Computed values

- BaAu2SnS4 (I222): r2SCAN meta-GGA calculated band gap 1.20 eV
- TlGaTe2 (C2): r2SCAN meta-GGA calculated band gap 1.22 eV [lab value: TlGaTe2 (I4/mcm): band gap = 1.2 eV (indirect)]
- Rh4GeSbAs2 (Pm): r2SCAN+rVV10 calculated band gap 0.00 eV
- IrSnSb (F-43m): r2SCAN meta-GGA calculated band gap 0.00 eV
- AgBiO2 (R-3m): HSE06 with spin-orbit coupling calculated band gap 1.45 eV
- Ag2UW2O10 (Pnma): HSE06 hybrid DFT calculated band gap 2.72 eV
- clinoenstatite (MgSiO3) (P21/c): HSE06 hybrid DFT calculated band gap 6.72 eV [lab value: MgSiO3 (enstatite, Pbca): band gap = 8.8 eV (300 K, normal-incidence specular reflectance)]
- TiNb(PO4)3 (R3c): HSE06 hybrid DFT calculated band gap 4.63 eV
- CdCO2I2 (P-1): r2SCAN+rVV10 calculated band gap 2.84 eV
- CsTiCl3 (C2/m): r2SCAN+U calculated band gap 1.92 eV
- ZnBe3Se4 (Pm): r2SCAN+rVV10 calculated band gap 3.06 eV
- Ge4Te3Se4 (P-3): HSE06 hybrid DFT calculated band gap 0.67 eV
- Sn3GeO8 (P2/m): r2SCAN meta-GGA calculated band gap 1.76 eV
- LiAgAu2Ti2O6 (Cmcm): DD-r2SCANH with spin-orbit coupling calculated band gap 1.90 eV
- TaCoSi (Pnma): DFT (PBEsol) calculated band gap 0.00 eV
- RbSrB3O6 (C2221): HSE06 hybrid DFT calculated band gap 5.97 eV
- KNa3Li2Sb2 (R-3m): HSE06 with spin-orbit coupling calculated band gap 1.56 eV
- SrSnTe2 (P4/mmm): HSE06 hybrid DFT calculated band gap 0.77 eV
- Sc2Hf4TiTaN10 (Cm): r2SCAN meta-GGA calculated band gap 0.00 eV
- Mg4NiO5 (Ama2): r2SCAN+U calculated band gap 3.39 eV
- B9C3N8 (C2/m): HSE06 hybrid DFT calculated band gap 1.18 eV
- NaGdAg8Cd2Sn4Se8S8 (C2): HSE06 hybrid DFT calculated band gap 1.24 eV
- pyrite-type CdS2 (Pa-3): HSEsol calculated band gap 2.12 eV
- Y3AlO6 (Pnma): HSE06 hybrid DFT calculated band gap 5.87 eV